First-principles data

Task: estimate the PET-OMAD-S (machine-learned potential) result for In6P4SbAs in C222.
Answer: elastic Debye temperature θ_D 249.5 K

Q: What does MACE-MPA-0 (machine-learned potential) give for InGa4P3Sb2 in Imm2, #44?
A: The elastic Debye temperature θ_D is 279.6 K.

Task: estimate the GGA-PBEsol result for TlSbF6 in R-3m (started as C2/m).
Answer: elastic Debye temperature θ_D 150.0 K

Q: What does PET-OMat-S (machine-learned potential) give for LaZnGa in Ima2, #46?
A: The elastic Debye temperature θ_D is 266.9 K.

Q: What does HSE give for Ta2Re in I4/mmm?
A: The elastic Debye temperature θ_D is 371.9 K.

Q: What does r²SCAN give for Pd4AuAgSn4 in Pm, #6?
A: The elastic Debye temperature θ_D is 198.4 K.

Task: estimate the GGA-PBEsol result for Cd3ZnSTe3 in R3m, #160.
Answer: elastic Debye temperature θ_D 183.6 K

Q: What does GGA-PBEsol give for NbZrW2C4 in P2/m, #10 (using the HfZrW2C4 cell parameters)?
A: The elastic Debye temperature θ_D is 627.8 K.

Q: What does r²SCAN give for Hf4N3 in C2/m, #12?
A: The elastic Debye temperature θ_D is 428.1 K.

Task: estimate the r²SCAN result for AgCu2Al in P4/mmm, #123.
Answer: elastic Debye temperature θ_D 305.7 K

Q: What does r²SCAN give for ZnGaSnBi3 in Imm2, #44?
A: The elastic Debye temperature θ_D is 167.7 K.

Q: What does GGA-PBEsol give for TaPd3 in Pmmn, #59?
A: The elastic Debye temperature θ_D is 331.8 K.

Task: estimate the GGA-PBEsol result for Pt2GaSn in Fdd2, #43.
Answer: elastic Debye temperature θ_D 230.4 K

Q: What does r²SCAN give for TiPtGe in P21/m, #11 (using the VPtGe cell parameters)?
A: The elastic Debye temperature θ_D is 342.9 K.

Q: What does r²SCAN give for FrCrS2 in R-3m, #166?
A: The elastic Debye temperature θ_D is 283.9 K.

Q: What does GGA-PBEsol give for Na2NiO3 in C2/m, #12 (using the Na2PdO3 cell parameters)?
A: The elastic Debye temperature θ_D is 534.9 K.